DFT results

SrCuCl$_4$ (I4/mcm) was studied in HSE06 (remark: not the ground state), where its maximum local spin moment equals 0.651 μB.

CaMnS$_2$O$_8$ (C2/m) (lattice fixed to that of CaCoS$_2$O$_8$) was studied in B3LYP, where its magnetization M equals 0.42 μB per atom.